compound, symmetry, system, method, result
β-Ga2O3, C2/m, interstitial Fe, r²SCAN, "Q_Bader(Fe), q = +5 2.01 e; Q_Bader(Fe), q = +4 1.85 e; Q_Bader(Fe), q = +3 1.82 e; Q_Bader(Fe), q = +2 1.32 e; Q_Bader(Fe), q = +1 0.83 e"
ScAl7N8, Cm, "Fe on Sc's site, an ordered alloy", r²SCAN, "Q_Bader(Fe), q = +3 1.56 e; Q_Bader(Fe), q = +1 1.55 e; Q_Bader(Fe), q = 0 1.52 e; Q_Bader(Fe), q = -1 1.17 e"
BN, F-43m, Fe on B's site, r²SCAN, "Q_Bader(Fe), q = +1 1.33 e; Q_Bader(Fe), q = -1 1.17 e; Q_Bader(Fe), q = -2 0.79 e"
3C-SiC, F-43m, interstitial Fe, r²SCAN, "Q_Bader(Fe), q = +2 0.21 e; Q_Bader(Fe), q = 0 0.09 e"